Task: estimate the SG4 result for HfNb2Se6 (C2/m).
Answer: electronic DOS in a window of about ±0.2 eV centered on the Fermi energy 0.562 states/eV per atom

Q: What does HSE06 hybrid DFT give for the (110) tetragonal Au₄Ta surface (No. 139) (4.1-Å-thick slab) (remark: doubtful)?
A: The electronic DOS in a window of about ±0.2 eV centered on the Fermi energy is 0.523 states/eV per atom.